DFT results

| Crystal | Symmetry | Functional | Formation energy [eV per atom] |
|---|---|---|---|
| orthorhombic In<sub>2</sub>NP | Pmc2<sub>1</sub> | WC | -0.08 |